Calculated properties

Crystal, Symmetry, Method, Result
barium holmium tantalate, I4/m, hybrid DFT (HSE06), energy of formation -3.30 eV per atom
ThBe2C2, Fddd, DFT-PBE, bulk modulus 162 GPa